Computed values

monoclinic Cd₂Ge₂As₃P (C2, monoclinic) / hybrid DFT (HSE06) / theoretical direct band gap 0.82 eV
zinc-blende magnesium sulphide / hybrid DFT (HSE06) / theoretical direct band gap 4.53 eV / crystal density 2.06 g/cc [experiment: MgS (Fm-3m): density = 2.68 g/cm³ (pycnometry)]
monoclinic Ag₃AuSb₄Te₄ (Pc, monoclinic) / hybrid DFT (HSE06) / theoretical direct band gap 0.73 eV
Zn2GaPN4 (Pmn21) / hybrid DFT (HSE06) / theoretical direct band gap 3.64 eV / crystal density 5.61 g/cc / signed distance to the hull of all other phases (positive above) 26 meV atom⁻¹
Ba3PbTe4 (Cmcm) / hybrid DFT (HSE06) / theoretical direct band gap 2.38 eV
orthorhombic BeCN₂ (Pna2₁, orthorhombic) / hybrid DFT (HSE06) / theoretical direct band gap 7.17 eV
rhombohedral HgBe₄Te₄S (R3m, rhombohedral) / hybrid DFT (HSE06) / theoretical direct band gap 1.84 eV
ZnPtO2 (P42/mmc) / hybrid DFT (HSE06) / theoretical direct band gap 2.31 eV